| crystal | symmetry | system | theory | remark | result |
|---|---|---|---|---|---|
| orthorhombic Hf0.5Zr0.5O2 between TiN(111) electrodes | - | Zr atom (bonded to 6 O at 2.08 to 2.40 Å and 1 F at 2.15 Å; bonded to the added F; 2.8 Å into the orthorhombic Hf0.5Zr0.5O2 from the electrode's outer plane that the polarization points towards) at F on O's site (1.1 Å outside the electrode's outer plane that the polarization points towards) in a stack | r2SCAN | one small model of the interface; includes a wider rearrangement of the stack; atoms move off their sites; the stack's own moments are left out | ground-state atoms-in-molecules (AIM) charge on Zr 2.59 e; number of electrons gained by the core-ionized atom in bands within ~1 eV of E_F 1.22 |
| ZrSiO4 | I41/amd | vacancy of O next to a vacancy of O, charge -2, atom: Zr with 5 O at 2.14 to 2.52 Å and 1 Si at 2.69 Å, 1.7 Å from the defect | r2SCAN | the vacancy's electrons may be shared out unevenly | ground-state partial charge on zirconium from Bader analysis 2.03 e; shift in the QTAIM atomic charge of Zr from its value in the defect-free crystal -0.72 e |
| hexagonal La2O3 | P-3m1, trigonal | N-Zr pair (N_{O}–Zr_{La}), charge -2, on the O site with 6 La at 2.73 Å, atom: Zr with 1 N at 2.09 Å and 4 O at 2.09 to 2.41 Å, part of the defect | r2SCAN | - | ground-state partial charge on zirconium from Bader analysis 1.88 e |
| amorphous Al2O3 surface at a coverage of 7.2 OH per nm² | - | Zr atom (in C12H33N4Zr; bonded to 4 N, and to O of the surface) of reacted Zr(NEtMe)4 (turned into C12H33N4Zr (with H from the slab, on O)), adsorbed at an areal density of 0.45/nm² | r2SCAN on r2SCAN+rVV10 geometries | one small patch, and a learned potential made the glass; the surface is metastable, as it has a lower form; other products may be lower | initial-state Bader charge of Zr (no core hole) 2.40 e; Bader charge of Zr with the core hole (hole charge included) 2.31 e; Bader electrons gained by the adsorbate upon core-hole creation (overestimates the charge transfer) 0.12 |